DFT results

Ag₂AlGaS₂Te₂ (C2, No. 5) / HSE06 hybrid DFT / volume per atom 25.9 Å³/atom